crystal & space group & functional & result \\
\hline
Hg4BiSb7 & P3m1 & mBEEF & density of electronic states g(E) within roughly 0.4 eV on either side of the Fermi level 0.330 states/eV per atom; excess enthalpy over a mechanical mixture of P$\bar{3}$m1 HgSb$_{2}$ and P$\bar{3}$m1 HgBi$_{2}$ 1.588 meV per atom \\
monoclinic Zr$_{2}$TaN$_{3}$ & C2/m, monoclinic & PET-OMAD-S (machine-learned potential) & mean atomic volume 11.3 Å³ per atom \\